DFT results

Crystal	Method	Remark	Breaking Mo-C bond distance at the TS [Å]	ν‡ (magnitude of the imaginary frequency, fixed slab) [cm⁻¹]	Bader charge on the adsorbate in the transition state (net) [e]	Zero-point energy contribution to the forward activation barrier [eV]
reaction Mo(CH2CHCH2)Cp(CO)* → Mo(CH2CHCH2)(CO)* + (Cp)* on Mo(110)	rev-vdW-DF2	DFT didn't follow the whole path	2.33	90	-1.86	-0.10
the reaction Mo((CH3)3CN)* → Mo* + (CH3)3CN* on Si-terminated Mo3Si(110)	rev-vdW-DF2	-	2.82	60	-0.90	-0.03
Mo(NH2)(CO)4* → Mo(NH2)(CO)3* + CO* on the Mo/N-terminated β-Mo2N(001) surface	rev-vdW-DF2	-	2.96	78	-1.72	-0.02